First-principles data

Crystal & Space group & System & Method & Remark & Energy of formation [eV] \\
\hline
Au2InGa2 & P63/mmc & neutral In vacancy, 30-atom cell, from the pure elements & AM05 & doubtful: it includes the strain energy of another functional's geometry & 1.6 \\
Zr$_2$HfN$_3$ & No. 139 & neutral Hf-on-Zr antisite defect, 30-atom cell, from the pure elements & SevenNet-l3i5 (machine-learned potential) & - & -0.2 \\
Al$_3$NP$_2$ & No. 21 & neutral N-on-P antisite defect (site 1 of 3), 24-atom cell, from the pure elements & PBEsol & - & -0.7 \\
BC$_2$As & No. 25 & neutral missing B atom, under +1% of biaxial strain in the (100) plane, 32-atom cell, from the pure elements & PET-MAD-S 1.6 (machine-learned potential) & - & 0.4 \\
TaLi$_2$SbO$_6$ & No. 146 & neutral Li interstitial, 40-atom cell, from the pure elements & PW91 & doubtful: it includes the strain energy of another functional's geometry & -0.5 \\
Ge3Si3N8 & C2 & neutral N vacancy (site 4 of 4), 28-atom cell, from the pure elements & PBE & doubtful: it includes the strain energy of another functional's geometry & 4.0 \\
ordered Zr$_{0.25}$Ti$_{0.75}$Si$_2$ & No. 38 & neutral missing Si atom (next to 4 Si and 4 Ti), 36-atom cell, from the pure elements & r²SCAN & doubtful: it includes the strain energy of another functional's geometry & 1.2 \\
matlockite-type BaFI & P4/nmm & neutral F vacancy, 24-atom cell, from the pure elements & PBEsol & - & 6.1 \\